r2SCAN run on stannite SnHgCu2Se4 in I-42m, no. 121 finished: ΔEf = -0.33 eV/atom
HSE06 run on Ti6Cs2O13 in C2/m, no. 12, NM calculation finished: ΔEf = -3.02 eV/atom
r2SCAN+D4 run on Ta5SeS in I4mm, no. 107 finished: ΔEf = -0.53 eV/atom
HSEsol run on CdIn3Ge3SbO14 in R-3m finished: ΔEf = -1.67 eV/atom
r2SCAN run on Ta3AcO9 in Pnma, no. 62 finished: ΔEf = -3.32 eV/atom
r2SCAN run on PtBaSe3 in Pnma, no. 62 finished: ΔEf = -1.16 eV/atom
revTPSS run on ZnRh2B2 in I4/mmm, no. 139 finished: ΔEf = -0.34 eV/atom
r2SCAN run on fluorite CdF2 in Fm-3m finished: ΔEf = -2.50 eV/atom [expt.: formation enthalpy -700.4 kJ/mol (298 K, fluorine bomb calorimetry)]
r2SCAN run on AlNi5Co4 in Cmmm, no. 65 finished: ΔEf = -0.15 eV/atom
HSE06 run on TiGe2O6 in C2, no. 5 finished: ΔEf = -2.17 eV/atom
HSE06 run on InCsO2 in I-42d, no. 122 finished: ΔEf = -1.49 eV/atom
r2SCAN run on Hg2Ta3Sc2C4 in P-3m1, no. 164 finished: ΔEf = -0.68 eV/atom
r2SCAN run on Rb2CaMgF6 in P4/mbm finished: ΔEf = -3.62 eV/atom
HSE06 run on CuO2 in Pbca, no. 61 finished: ΔEf = -0.27 eV/atom
PBEsol run on La2BC in C2/m finished: ΔEf = -0.27 eV/atom
r2SCAN run on AlTi2Hf in I4/mmm, no. 139 finished: ΔEf = -0.22 eV/atom
r2SCAN run on paramelaconite (Cu4O3) finished: ΔEf = -0.65 eV/atom
HSE06 run on Gd2Ge2O7 in P4_12_12, no. 92 finished: ΔEf = -2.66 eV/atom
r2SCAN+rVV10 run on Pd5Lu3 in Cmcm, no. 63 finished: ΔEf = -0.97 eV/atom
r2SCAN+U run on UTaO5 in C2/c finished: ΔEf = -3.36 eV/atom
r2SCAN run on ZnCo4Fe3 in R-3m, no. 166 finished: ΔEf = -0.16 eV/atom
r2SCAN run on Ga3Y15TeS11 in P1, no. 1 finished: ΔEf = -1.94 eV/atom
HSEsol run on Sc16Sr7TeSe32 in C2/m, no. 12 finished: ΔEf = -1.94 eV/atom
r2SCAN+rVV10 run on TaTe2Cl6 in P-1, no. 2 finished: ΔEf = -1.22 eV/atom